First-principles data

crystal, case, functional, remark, result
a free-standing (-111) film of 6 cation layers cut from monoclinic (P21/c) Hf0.5Zr0.5O2, "Hf and Zr in alternate planes, 2×1 cell, bare, doped with 2 La for Hf and 1 O vacancy per 88 Å² cell, dopants in the middle layers", r2SCAN+rVV10, not checked against measurements, average effective coordination number of La 6.2; average La bond length 2.375 Å; mean net atomic charge of La from Bader analysis 2.13 e; shortest interatomic distance d(La–La) 3.77 Å; shortest La–V_O distance 1.63 Å; bond-vector change averaged over bonds far from the dopants 0.02 Å
isolated slab with 6 metal-atom layers built from bulk P21/c ZrO2 in the (-111) orientation, "with 2 H2O taken up on each face, doped with 1 La for Zr and 1 interstitial H per 44 Å² cell, dopants in the outermost cation layer", r2SCAN+rVV10, not checked against measurements, average effective coordination number of La 6.6; average La bond length 2.421 Å; mean net atomic charge of La from Bader analysis 2.16 e; distance between the closest pair of La and H atoms 2.79 Å; bond-vector change averaged over bonds far from the dopants 0.01 Å